Mg$_{3}$Pb$_{5}$Se$_{2}$Te$_{6}$ (Cm, No. 8) by DFT (LDA) => ρ 6.617 g/cm3, mean nearest-neighbor separation 2.862 angstrom, unit-cell edge length a 7.507 angstrom, unit cell dimension b 4.347 angstrom, unit-cell parameter c 31.38 angstrom, angle between the a and c axes of the conventional cell 94.87 °
hexagonal close-packed Ru by DFT (LDA) => ρ 12.79 g/cm3, mean nearest-neighbor separation 2.617 angstrom, unit-cell edge length a 2.678 angstrom, unit-cell parameter c 4.224 angstrom, minimum nearest-neighbour distance for Ru 2.617 angstrom [expt.: density = 12.45 g/cm³ (cph, 293 K), a = 2.7, c = 4.28 Å (hcp)]
Ti2CS (P63/mmc) by DFT (r2SCAN) => ρ 4.644 g/cm3, mean nearest-neighbor separation 2.247 angstrom, unit-cell edge length a 3.206 angstrom, unit-cell parameter c 11.23 angstrom, mean bond length between the Ti site and its 3 nearest neighbours 2.159 angstrom [expt.: density = 4.62 g/cm³ (211 MAX phase), a = 3.208, c = 11.21 Å (powder, 298 K, synchrotron X-ray diffraction)]
NbCr2 (P63/mmc) by DFT (PBE) => ρ 7.798 g/cm3, mean nearest-neighbor separation 2.568 angstrom, unit-cell edge length a 4.900 angstrom, unit-cell parameter c 8.066 angstrom, mean bond length between the Cr site and its 6 nearest neighbours 2.464 angstrom [expt.: density = 7.6 g/cm³ (C14), a = 4.92, c = 8.11 Å (MgZn2 type)]